crystal; case; functional; remark; result
α-cristobalite SiO2(101) with a single-silanol density of 4.9 nm⁻²; band of the O-H stretch of OH bonded to Si (one mode per cell) at the reacting site after the step Ru(chd)(CO)3 → Ru(chd)(CO)2* + CO (chd = 1,3-cyclohexadiene), 1.6 nm² per periodic cell; PBEsol; the product may have lower forms; mean internuclear distance r of the bonds taking part in the stretch 0.972 Å
amorphous InGaZnO4 with 6.9 OH per nm²; "band of the symmetric Si-Cl stretch of Cl bonded to Si (mixed with the Si-Si stretch of Si bonded to three Cl and Si; the highest in wavenumber of 3 such; one mode per cell) at the reacting site before the step O-H* + O-Si(SiCl3)Cl2* → (O)2Si(SiCl3)Cl* + HCl (earlier: Si2Cl6 binds at O-H and loses Cl as HCl; SiCl3 = trichlorosilyl), 1.2 nm² cell"; r2SCAN+rVV10; one small patch, and a learned potential made the glass; "mean internuclear distance r of the bonds taking part in the stretch 2.053 Å; bond-parallel Cartesian force constant k∥ between the two bonded atoms 14.1 eV/Å²; band composition (share of the assigned motion) 46 %"
clean Ir(111); band of the symmetric C-H stretch of CH3 bonded to Pt (2 modes per cell) at the reacting site after the step Pt(MeCp)Me3 → Pt(MeCp)Me2* + Me*, 1.0 nm² per periodic cell; PBEsol; "other bonds also changed, which the equation doesn't show; the product may have lower forms"; mean internuclear distance r of the bonds taking part in the stretch 1.103 Å
β-phase Si3N4 (0001) surface with areal densities of 6.0 NH2/nm² and 6.0 NH/nm²; band of the antisymmetric N-H stretch of hydrogen-bonded NH2 bonded to Si (one mode per cell) at the reacting site after the step Ru(chd)(CO)3 → Ru(chd)(CO)2* + CO (chd = 1,3-cyclohexadiene), 1.5 nm² per periodic cell; rev-vdW-DF2; the product may have lower forms; mean internuclear distance r of the bonds taking part in the stretch 1.017 Å